{"compound": "a free-standing (011) film of 8 cation layers cut from monoclinic (P21/c) HfO2", "system": "with 3 × (O replaced by 2 F) on each face per 37 Å² cell", "method": "PBEsol on r2SCAN+rVV10 geometries", "remark": "not checked against measurements", "surface energy (mean of both faces, relative to the crystal and free HF and H2O at 0 K) [J m-2]": -0.63, "excess energy over the bulk monoclinic (P21/c) polymorph and free HF and H2O molecules at 0 K [meV per cation]": -182.8, "reaction energy relative to the bare film per O replaced by 2 F, consuming HF and releasing H2O (negative if favorable) [eV]": -1.755, "magnitude of the vacuum potential step across the slab [eV]": 0.00}
{"compound": "a free-standing (-111) film of 5 cation layers cut from monoclinic (P21/c) Hf0.5Zr0.5O2", "system": "Hf and Zr in alternate planes, with 4 × (O added as a peroxide) on each face per 44 Å² cell", "method": "one-shot HSE06 on r2SCAN+rVV10 orbitals and geometries", "remark": "not checked against measurements", "surface energy (mean of both faces, relative to the crystal and free O2 at 0 K) [J m-2]": 2.28, "relative energy (references: bulk monoclinic P21/c and free O2, 0 K) [meV per cation]": 624.7, "adsorption energy per O atom as peroxide, relative to the bare film and O2 (negative if favorable) [eV]": 0.819, "IE shift vs. bare film (from bulk Ev, avg. of both faces) [eV]": 1.66}